First-principles data

Q: What does r2SCAN meta-GGA give for BaPuO4(OH)·H2O [P-1, triclinic]?
A: The distance to the next valence band of its spin is 0.01 eV and the distance to the valence top of the other spin is 0.00 eV.

Q: What does r2SCAN+U+rVV10 give for Cl4Cs2Mn [P21/m, monoclinic]?
A: The distance to the next valence band of its spin is 0.22 eV.

Q: What does r2SCAN+U give for MnO2 [P42/m, tetragonal]?
A: The distance to the next valence band of its spin is 0.08 eV.

Task: estimate the r2SCAN+U result for MnO3Sr [C2/m, monoclinic].
Answer: distance to the next valence band of its spin 0.02 eV

Task: estimate the r2SCAN+rVV10 result for Br5ClCs2Ta [I4mm, tetragonal].
Answer: distance to the next valence band of its spin 2.13 eV

Q: What does r2SCAN+U give for CeMoO4Cl [P21/c]?
A: The distance to the next valence band of its spin is 0.00 eV and the distance to the valence top of the other spin is 1.80 eV.

Q: What does r2SCAN+U give for BiMn2O6 [P-31m, trigonal]?
A: The distance to the next valence band of its spin is 0.16 eV.

Q: What does r2SCAN+rVV10 give for KCmTe4 [P4/nbm, tetragonal]?
A: The distance to the next valence band of its spin is 0.54 eV.